A substitutional Pb impurity at the Hf site (site 2 of 2) in Hf₃Ta₂NbC₆ [P3̄m1, #164] (1 in 9) was studied in hybrid DFT (HSE06), where its density of states within about 0.4 eV of the Fermi level equals 0.236 states/eV per atom. Within hybrid DFT (HSE06), Zn substituting for Cu in AgCu2O4 [C2/c] (1 in 8) is found to have a density of states within about 0.4 eV of the Fermi level of 0.182 states/eV per atom. RhPtPd₄ [C2/m, #12] was studied in DFT-PBEsol, where its density of states within about 0.4 eV of the Fermi level equals 1.802 states/eV per atom, its shear modulus (Hill average) equals 59.79 GPa, its Young's modulus (Hill average) equals 165.0 GPa, its Poisson's ratio (Hill average) equals 0.380, its longitudinal speed of sound in a polycrystal equals 4.729 km/s and its transverse speed of sound in a polycrystal equals 2.081 km/s. Within N12, a neutral vacant Rh site (next to 12 Rh) in MoRh₇ [Fm3̄m, #225] (32-atom cell) is found to have a density of states within about 0.4 eV of the Fermi level of 1.232 states/eV per atom. Within OFR2, a substitutional In impurity at the Mg site in CaMg₂Pt [Pnma, #62] (1 in 16) is found to have a density of states within about 0.4 eV of the Fermi level of 0.471 states/eV per atom. F substituting for O (site 1 of 2) in La6CN2O3 [C2/m] (16.7% F) was studied in DFT-PBEsol, where its density of states within about 0.4 eV of the Fermi level equals 0.292 states/eV per atom. EuTa₂O₆ [P4/mmm, #123] was studied in hybrid DFT (HSE06), where its density of states within about 0.4 eV of the Fermi level equals 0.383 states/eV per atom, its spin polarisation near the Fermi level equals 98.48 % and its largest spin moment on one atom equals 6.857 μB. A substitutional Al impurity at the Ge site (site 1 of 3) in Ti₃Nb₃Ge₄ [C2, #5] (1 in 12) was studied in DFT (r2SCAN), where its density of states within about 0.4 eV of the Fermi level equals 0.432 states/eV per atom. A neutral Sn vacancy (7-fold site) in Rh3Sn7 [Im-3m] (40-atom cell) was studied in DFT (r2SCAN), where its density of states within about 0.4 eV of the Fermi level equals 0.353 states/eV per atom. Within rev-vdW-DF2, Ba2BiSb3 [C2/m] is found to have a density of states within about 0.4 eV of the Fermi level of 0.462 states/eV per atom. A substitutional Ge impurity at the In site (site 3 of 5) in In₅Ga₂As₂Sb₅ [Cm, #8] (1 in 15) was studied in r2SCAN+SOC, where its density of states within about 0.4 eV of the Fermi level equals 0.107 states/eV per atom. Li substituting for Mg in Sr4Mg3 [Cmmm] (1 in 12) was studied in hybrid DFT (HSE06), where its density of states within about 0.4 eV of the Fermi level equals 0.893 states/eV per atom.